Calculated properties

According to r²SCAN, HfNi5P2 (Immm, no. 71) has a maximum ρλ over the transport axes of 14.2 ×10⁻¹⁶ Ω m². At the r²SCAN level, Ce2Pd2Cd (P4/mbm, no. 127) shows a zz component of the Pd electric-field-gradient tensor in its principal axis system of 9.98 ×10²¹ V/m², a (Vxx − Vyy)/Vzz at the Pd site of 0.61, an absolute value of eQV_zz/h at the palladium nucleus of 159 MHz, a highest nuclear quadrupole resonance frequency of palladium of 45.0 MHz, a zz component of the Cd electric-field-gradient tensor in its principal axis system of 4.74 ×10²¹ V/m² and a (Vxx − Vyy)/Vzz at the Cd site of 0.04.